Computed values

Compound; Functional; Least vertical distance from the electrons' band to the next, near its edge, in HSE06, up to 5 eV [eV]; Limited density-of-states mass of the electrons in HSE06 [mₑ]
orthorhombic GeSe; HSE06; 0.02; 0.63